First-principles data

ZrGeO4 (I41/a), Ni substituting for Ge, 1 in 4
functional: r2SCAN meta-GGA
substitution energy: 4.81 eV

La6YAl (P4/mmm), neutral Al-site vacancy (V_Al), 32-atom host supercell
functional: DFT (PBEsol)
density of states within about 0.4 eV of the Fermi level: 1.381 states/eV per atom

FeCo3Ni2 (P3m1), (11-20) surface, 4.9 Å film
functional: DFT (PBEsol)
work function: 4.47 eV

GaAl3P4 (Amm2), neutral Al-site vacancy (V_Al) (site 2 of 2), 32-atom host supercell
functional: DFT (PBEsol)
remark: doubtful: the moment doesn't fit the electron count, so bands are partly filled on this k-mesh
net spin moment of the cell: 1.332 μB
largest spin moment on one atom: 0.173 μB

Sr2Ti2AsSbOF2 (I4mm), (100) surface, 8.1 Å film
functional: HSE06 hybrid DFT
ionization energy: 2.68 eV

CsRb2Cr3Se6 (Cm)
functional: mBEEF
formation energy: -0.98 eV/atom

La3AlO (Cmcm)
functional: r2SCAN meta-GGA
density of states within about 0.4 eV of the Fermi level: 0.827 states/eV per atom

Y2IrIn (P4/mmm), Cd at the In position (Cd_In), 1 in every 8 substituted
functional: r2SCAN meta-GGA
lattice constant a: 3.442 Å
lattice constant c: 7.868 Å
mean distance from the doped site to its 14 nearest neighbours: 3.433 Å
change in volume per atom: -0.280 %

Mn5Si (P-62m), neutral Si-on-Mn antisite (Si_Mn) (next to 10 Mn and 2 Si), 36-atom cell, Mn-rich growth conditions
functional: PET-OMat-S (machine-learned potential)
formation energy: 0.48 eV

Sr6PdNi (P-31c), neutral Ni-on-Pd antisite, 32-atom cell
functional: DFT (PBEsol)
mean outward shift of the defect site's first shell of neighbours: -0.060 Å
largest shift of a host atom: 0.061 Å

D019 Ti3Sn (P63/mmc), (10-10) surface, 5.1 Å film
functional: r²SCAN+SOC
density of states within about 0.2 eV of the Fermi level: 1.749 states/eV per atom

RbKH2I4 (I422)
functional: HSE06 hybrid DFT
formation energy: -0.87 eV/atom